Computed values

| Crystal | Space group | Case | Functional | Remark | Result |
|---|---|---|---|---|---|
| orthorhombic Ge3SiO8 | Cmmm, orthorhombic | neutral interstitial oxygen, 24-atom supercell, referenced to the pure elements | GGA-PBEsol | doubtful: it includes the strain energy of another functional's geometry | E_f 3.25 eV |
| cubic intermetallic Li3Cd | Fm-3m, cubic | - | GGA-PBEsol | - | length of lattice vector a 6.572 Å; ρ 3.117 g/cm3; average nearest-neighbour interatomic distance 2.846 Å; minimum interatomic distance 2.846 Å |
| orthorhombic HfSnGeSiO8 | Pmmm, orthorhombic | - | GGA-PBEsol | - | directional harmonic mean hole mass ⟨1/mh*⟩⁻¹ 1.855 m_0 |
| rock-salt lead(II) telluride | - | neutral lead-site vacancy, 32-atom supercell | GGA-PBE | doubtful | net μ_spin per cell 0.459 μB; largest local spin magnetic moment μ_spin 0.029 μB |
| orthorhombic intermetallic Ta2Mo | Fmmm, orthorhombic | (0 0 1) facet, slab thickness = 6.8 Å | PET-MAD-S 1.6 (machine-learned potential) | - | specific surface energy 2.66 J/m2 |
| WMo2Ge4Si2 | C2/m | (001) surface, 18.7 Å film | GGA-PBEsol | - | work function φ 4.51 eV |
| anatase-type stannic oxide | - | fluorine dopant on an oxygen site, 1 of 20 replaced | GGA-PBEsol | - | length of lattice vector a 4.036 Å; cell parameter along the c axis 10.44 Å; average nearest-neighbor distance at the 3-coordinate dopant site 2.258 Å; relative variation of the volume per atom 2.387 % |
| intermetallic Fe3Ni2 | - | (001) film, ~13 Å thick ({100} of the parent tetragonal lattice) | GGA-PBE | - | work function φ 4.48 eV |
| triclinic Na2Li2B2O5 | P1, triclinic | - | PBE+D3(BJ) | doubtful: it includes the strain energy of another functional's geometry | enthalpy of formation -2.23 eV/atom |
| hexagonal intermetallic LiAg3 | P63/mmc, hexagonal | (0001) facet, slab thickness = 11.7 Å | GGA-PBE | doubtful: it includes the strain energy of another functional's geometry | specific surface energy 0.72 J/m2 |
| monoclinic Al5P2As3 | Cm, monoclinic | - | GGA-PBEsol | - | average distance d_avg from P to the 4 nearest atoms 2.381 Å |
| rhombohedral gallium aluminum oxide Ga3AlO6 | R3, rhombohedral | neutral gallium-site vacancy (site 2 of 3), 40-atom supercell, referenced to the pure elements | r²SCAN+D4 | doubtful: it includes the strain energy of another functional's geometry | E_f 9.83 eV |